First-principles data

Crystal, System, Theory, Remark, Surface stress along the 5.09 Å cell edge (tensile positive) [N/m], Tension-positive surface stress at right angles to the cell's 5.09 Å side [N/m], Absolute value of the shear surface stress τxy with x parallel to the 5.09 Å lattice vector [N/m]
free-standing (011) slab of monoclinic (P21/c) HfO2 with 7 cation layers, bare, r2SCAN+rVV10, not checked against measurements, -0.56, 3.97, 0.08